| Formula | Symmetry | Method | Calculated electronic band gap [eV] |
|---|---|---|---|
| SiI4 | I-42m | rev-vdW-DF2 | 2.1 |